We ran ωB97M-V//r2SCAN+rVV10 with a CCSD(T) cluster correction on the reaction O-H* + MoOCl4 → O-MoCl4(OH)* (addition across a double bond) on α-cristobalite SiO2(101) with 4.9 single silanols per nm² (1.63 nm² cell) (remark: not checked against measurements; a higher saddle may lie on the way) and found that its energy barrier measured from the adsorbed state is 1.16 eV and its E_a,overall (largest energy increase from any state to a later one) is 1.16 eV.

When the etch step (*Si)SiF3 + HCl(g) → *SiH + SiClF3(g) (HCl breaking the last Si-Si back bond; once the site has reacted with 2 HF) on Si(100)(2×1)-H, one H atop each dimer atom (surface unit cell of 1.18 nm²) is calculated with rev-vdW-DF2//r2SCAN+rVV10 (remark: r2SCAN+rVV10 missed its lab check on barriers; a lower path may exist; other bonds change too), the energy barrier from the adsorbed state is 1.68 eV, the transition-state energy vs. reactants at infinite separation is 1.50 eV and the E_a,rev (from the adsorbed products) is 1.82 eV.

We ran HSE06-D3(BJ)//r2SCAN+rVV10 on the reaction N-SiH2I* + H → N-SiH2* + HI (ligand's removal by a hydrogen atom; following N-H* + SiH2I2 → N-SiH2I* + HI; the grafted Si is bonded to one NH of the surface) on β-Si3N4(0001) with respective NH2 and NH surface densities of 6.0 and 6.0 nm⁻² (1.50 nm² surface cell) (remark: not checked against measurements; the saddle may be that of another motion) and found that its reaction barrier with respect to the adsorbed initial state is 0.15 eV, its relative energy of the TS (separated reactants = 0) is 0.09 eV, its E_a,rev (from adsorbed products) is 0.04 eV and its overall E_a (max. rise from any state to a later state, incl. desorption) is 0.47 eV.

When the reaction Ge2H6 → GeH3* + GeH3* (opening one of the surface's Si-Ge bonds) on Si0.5Ge0.5(100)-(2×1), with one H on each dimer atom (1.22 nm² cell) is calculated with rev-vdW-DF2//r2SCAN+rVV10 (remark: r2SCAN+rVV10 missed its lab check on barriers; a lower path may exist; one random arrangement of the alloy), the reaction barrier from the adsorbed state is 2.23 eV and the E_TS − E(separated reactants) is 1.89 eV.